First-principles data

We ran DFT-PBE on zinc-blende mercury selenide and found that its TO phonon at Γ is 110 cm⁻¹. In the lab, it shows a zone-centre TO phonon of 121 cm⁻¹ (cubic).
When orthorhombic CrAs (chromium arsenide) in Pnma is calculated with HSEsol, the elastic constant C33 is 154 GPa, the elastic constant C44 is 107 GPa and the elastic constant C66 is 54.8 GPa.